[PBEsol] supported Pt_5 cluster on Ru(0001) with a quarter-monolayer (2×2) adlayer of hcp-site O, lowest-energy geometry found, no chemical reaction with the support (remark: the same calculation in r2SCAN+rVV10 missed its lab check; a larger cell may hold a lower, longer shape; rests on an intact structure that is metastable against reacting with the surface): energy gain per atom on clustering of isolated adatoms (positive if clustering is favourable) = 0.45 eV, energy required to detach a single atom from the cluster onto the bare surface as an isolated adatom = 0.69 eV, E/atom above the bulk metal = 0.83 eV, binding energy relative to separate adsorbed clusters of 3 and 2 atoms (positive if bound) = 0.77 eV
[transition-state theory on ωB97M-V//r2SCAN+rVV10] a-Al2O3 (7.2 OH/nm²), reaction O-H* + Si3H8 → O-SiH(SiH3)2* + H2, 1.11 nm² periodic slab, gas held at 10 Pa (remark: r2SCAN+rVV10 missed its lab check on sticking probabilities; a higher saddle may lie on the way; includes a surface proton's move; one patch of a glass that a learned potential made; other bonds change too; the slab has a lower form): Arrhenius activation energy of the reaction from the adsorbed state at 250 °C = 1.11 eV, decadic logarithm of the rate coefficient in s⁻¹ for reaction out of the adsorbed state at 250 °C = 0.7
[r2SCAN on HSE06 geometries] monoclinic HfO2 in P21/c, Mo on Hf's site, charge 0, spin 1, about C1 symmetry, nucleus: O with 3 Hf at 2.16 to 2.24 Å and 1 Mo at 2.19 Å, 2.19 Å from the atom with the most spin (remark: in a test radical the isotropic part was over 25% off the all-electron value): a_iso(¹⁷O) = -0.35 MHz, electron–nuclear dipolar coupling constant T for ¹⁷O (A∥ = A_iso + 2T) = 1.85 MHz
[r2SCAN] α-gallium(III) nitride, hydrogen–tin defect pair (H_i–Sn_Ga), in the q = 0 charge state: ⟨q_Bader⟩ over 2 Ga atoms at 3.4 Å from the defect centre = 1.62 e, Bader atomic charge at a single Ga site (distance to defect centre: 3.5 Å) = 1.61 e, Bader atomic charge at a single N site (distance to defect centre: 3.7 Å) = -1.62 e, ⟨q_Bader⟩ over 3 Ga atoms at 4.1 Å from the defect centre = 1.61 e
[r2SCAN+rVV10] single Se atom on a freestanding h-BN monolayer with one N vacancy, the relaxed defect's two sides differ, and one is called the upper, where it lands from above: largest harmonic wavenumber from the guest-only partial Hessian (sheet frozen) = 209 cm^-1, frozen-sheet ν̃_harm of the 2nd highest guest mode = 200 cm^-1, wavenumber of the guest's 3rd highest vibration in the harmonic approximation (sheet immobilized) = 199 cm^-1
[r2SCAN+rVV10] Se_Te in free-standing monolayer 2H-MoTe2 (remark: a lower bound, as the guest's own compounds aren't counted; not checked against measurements): neutral-state formation energy at Mo-rich chemical potentials, with solid selenium as the Se source = -0.96 eV, neutral-state formation energy at Te-rich chemical potentials, with solid selenium as the Se source = -0.63 eV
[r2SCAN on r2SCAN+rVV10 geometries] Zr on the Hf sublattice at the 180° domain boundary on (010) in polar orthorhombic HfO2 (Pca2_1, No. 29), with the tetragonal pattern kept and the polar layers in register, at -1% biaxial strain across the polar axis, charge 0, defect at (0, 0, 0) of the non-polar parent's cell, one defect per 53 Å² of wall (remark: not checked against measurements): defect–domain-wall binding energy (positive = attractive) = 0.032 eV, defect energy offset between the two domains, magnitude = 0.000 eV
[vdW-DF2] AsH3 adsorbed on Mo(110), with half a layer of O in threefold hollows (2×1), coverage 0.89 per nm², intact (remark: not checked against measurements; at best metastable, as a reacted form is lower in r2SCAN+rVV10): binding energy to the surface (negative if bound) = -0.45 eV
[r2SCAN] an O vacancy holding one H in amorphous Ga-Zn oxide (Ga:Zn = 1:1), Fermi level at the conduction band minimum, against ½O2 and ½H2 (remark: a learned potential made the glass; not checked against measurements): standard deviation of the formation energy over sites, charge state +1 = 0.36 eV
[HSE06 on r2SCAN geometries] a-InZnO (In:Zn = 1:2), Zn atom (bonded to 4 O; 2.32 Å from the defect) at interstitial H (charge -1; as a hydroxyl; nearest metals Zn at 2.3 Å, Zn at 2.4 Å, Zn at 2.5 Å, In at 2.8 Å and Zn at 3.0 Å) (remark: such values missed their lab check; a learned potential made the glass; metals trap two of the electrons, and in HSE06 such forms are almost never as stable as charge +1): ⁶⁷Zn quadrupole coupling constant (C_Q) = -21.3 MHz
[binary-encounter-Bethe (BEB) theory on Hartree-Fock orbitals with an ωB97M-V threshold] gaseous nPr, name: propyl radical (remark: not checked against measurements): position of the maximum in the electron ionisation cross-section = 74 eV
[transition-state theory on rev-vdW-DF2//r2SCAN+rVV10] hydroxylated monoclinic ZrO2(-111), with 4.5 bridging OH per nm², reaction O-Hf(NMe2)3* + H2O → O-Hf(NMe2)2(OH)* + HNMe2 (co-reactant's ligand exchange; following O-H* + Hf(NMe2)4 → O-Hf(NMe2)3* + HNMe2; the grafted Hf is bonded to two O of the surface), 1.33 nm² cell (remark: r2SCAN+rVV10 missed its lab check on barriers; the barrier may be largely the molecule's release from another site): decadic logarithm of the rate per available site in 1/s, from the gas phase over the barrier, at 1 Torr and 200 °C = 0.6, decadic logarithm of the rate per available site in 1/s, from the gas phase over the barrier, at 1 Torr and 300 °C = 0.8, decadic logarithm of the rate per available site in 1/s, from the gas phase over the barrier, at 1 Torr and 400 °C = 1.0, log10 k (s⁻¹) for barrier crossing from the adsorbed state, 100 °C = -2.6, log10 k (s⁻¹) for barrier crossing from the adsorbed state, 200 °C = 0.7, log10 k (s⁻¹) for barrier crossing from the adsorbed state, 300 °C = 2.8
[transition-state theory on r2SCAN+rVV10] single copper adatom at an A-type step, with its square microfacet, on Al(111) (remark: this method missed its lab check on barriers): k_edge per path for hopping along the step foot (T = 25 °C) = 210 s⁻¹, k_edge per path for hopping along the step foot (T = 100 °C) = 25000 s⁻¹, k_edge per path for hopping along the step foot (T = 250 °C) = 5.8e+06 s⁻¹, k_edge per path for hopping along the step foot (T = 400 °C) = 1.2e+08 s⁻¹
[HISS] molecular O2 at an interstitial site in a-InGaZnO4 generated with a cooling rate of 3 K/ps, at a site beside a void where it rests at charge 0 as a triplet O2 molecule, with O bonded to Zn at 2.25 Å, and O bonded to In at 2.52 Å (remark: a learned potential made the glass; not checked against measurements, and a related check on crystals missed; one site in one model): transition level ε(2−/0) measured down from the CBM = 1.19 eV, transition level ε(1−/0) measured down from the CBM = 1.46 eV, transition level ε(2−/1−) measured down from the CBM = 0.92 eV
[r2SCAN+rVV10] wz-ZnO with a cation-site Mg concentration of 33.3%, zero pressure, one Zn32Mg16O48 SQS: effective coordination number of Zn = 4.0, average bond distance of Zn to its bonded neighbors = 1.971 Å, effective coordination number of Mg = 4.0, average bond distance of Mg to its bonded neighbors = 1.960 Å, effective coordination number of O = 4.0, average bond distance of O to its bonded neighbors = 1.967 Å
[RPBE//rev-vdW-DF2] SiF3N(CH3)2* → SiF2N(CH3)2* + F* on the Si-terminated (10-11) surface of hexagonal MoSi2 (remark: the reactant is unbound in this method, so this means little): intrinsic activation energy of the surface step, from the adsorbed reactant = 1.47 eV
[HSE06-D3(BJ)//r2SCAN+rVV10] silicon (100)-(2×1) with a single hydrogen on each dimer atom, etch step (*Si)Si(OH)3 + H2O2(g) → *Si(OH) + Si(OH)4(g) (H2O2 breaking the last Si-Si back bond; once the site has reacted with 2 H2O), lateral cell area of 1.18 nm² (remark: r2SCAN+rVV10 missed its lab check on barriers; a lower path may exist): intrinsic activation energy (relative to the adsorbed reactant) = 1.06 eV, transition-state energy relative to the separated reactants = 0.62 eV, reverse activation energy from the adsorbed products = 6.21 eV
[r2SCAN+rVV10//rev-vdW-DF2] splitting of surface-bound SiI3OC(CH3)(CHC(CH3)(O)) into acac* and SiI3* on the Co/Si-terminated (100) facet of CoSi, acac: acetylacetonate (remark: not checked against measurements; a lower, chelated state may have been missed; the slab's lower magnetic state isn't used): reaction energy for separately adsorbed reactants and products = -1.28 eV
[r2SCAN+rVV10] InF3 (01-12), reaction InBr* + 2 F* → In vacancy + InF2Br(g) at a top In atom (originally bonded to 6 F), lateral cell area of 1.17 nm² (remark: not checked against measurements): desorption energy of the volatile etch product = 4.69 eV
[PBE0-D3(BJ)//ωB97X-D3(BJ)] gaseous SiMe3(OPh), name: trimethyl(phenoxy)silane (remark: not checked against measurements): vertical ionization energy = 8.41 eV, adiabatic ionisation potential (AIP) = 7.76 eV
[r2SCAN] a-InGaZnO (In:Ga:Zn = 4:1:1), O atom (bonded to 3 In and 1 Zn; 3.40 Å from the defect) at an O vacancy (charge 0; the missing O was bonded to 3 In and 1 Zn; nearest metals In at 1.7 Å, In at 2.1 Å, Zn at 2.3 Å, In at 2.4 Å and Zn at 3.3 Å) (remark: not checked against measurements; a learned potential made the glass; it may ionize in a larger cell; with the core hole its sign may differ): O 1s binding energy shift without final-state effects, relative to the O average in the defect-free film = -0.04 eV, defect-induced initial-state shift in the O 1s binding energy of the same atom = 0.11 eV
[PBE0-D3(BJ)//ωB97X-D3(BJ)] exit-channel complex of the gas-phase TaBr5 + Al(C2H5)3 → Ta(C2H5)Br4 + Al(C2H5)2Br ligand exchange, spin singlet (remark: not checked against measurements): enthalpy at 298 K with respect to the infinitely separated reactants = -125.5 kJ mol⁻¹
[LDA] wz-GaN with a cation-site Lu concentration of 8.33%, zero stress, single Ga44Lu4N48 SQS, homogeneous polarization switching via the nonpolar h-BN-like phase (remark: not checked against measurements): switching barrier Eb = 408.4 meV per formula unit, energy of the polarization-reversed state with respect to the starting state, for a fixed dopant arrangement = 0.0 meV per formula unit, spontaneous polarisation along c, taken as half the switched charge = 131.2 μC/cm2
[a collision-limit estimate on CCSD(T)//PBE0-D3(BJ)] the gas-phase reaction GeHMe3 → GeMe3 + H (remark: not checked against measurements): log10 k∞ (s⁻¹), upper bound, 200 °C = -23.1, log10 k∞ (s⁻¹), upper bound, 300 °C = -16.1, log10 k∞ (s⁻¹), upper bound, 400 °C = -11.2